First-principles data

With SevenNet-l3i5 (machine-learned potential), we obtain for CoNiPd₂ in P-6m2 a single-crystal elastic constant C44 of 46.45 GPa, a Voigt-Reuss-Hill Poisson ratio ν_VRH of 0.355, a longitudinal sound velocity vl (polycrystalline) of 4.900 km s⁻¹, a polycrystalline transverse sound velocity of 2.325 km s⁻¹ and a Debye temperature from elastic wave velocities of 327.7 K.
Calculations on Co7Ni5 in Pmm2 with HSE12s yield a magnetic moment of 1.58 Bohr magnetons per atom.
With r²SCAN, we obtain for PdAuSn in R3m a density of electronic states g(E) within roughly 0.2 eV on either side of the Fermi level of 0.394 states/eV per atom and an average Fermi velocity of 9.259 10⁵ m/s.
With HSE, we obtain for cubic sodium niobate (under 2 GPa pressure) a softest optical mode frequency at q = 0 (negative if unstable) of -190.4 cm-1.
With GGA-PBEsol, we obtain for ZnTl₃AsSe₄ in P1 (+1% (001) biaxial strain) an E_strain of 0.839 meV per atom and an avg. in-plane stress (+ = tension) of 0.502 GPa.
Calculations on SrAg₂Si₂ in I4/mmm (-1% (001) biaxial strain) with GGA-PBEsol yield a density of electronic states g(E) within roughly 0.2 eV on either side of the Fermi level of 0.285 states/eV per atom, an E_strain of 1.551 meV per atom and an avg. in-plane stress (+ = tension) of -1.268 GPa.
Calculations on CsRbCa₂Bi₂ in P4mm with GGA-PBEsol (remark: doubtful) yield an orientationally averaged effective hole mass (harmonic average) of 2.389 m_0.
Calculations on MgCd2Te3 in Cm (on the lattice of MgZn2Te3) with HSE yield a calculated direct band gap of 2.670 eV.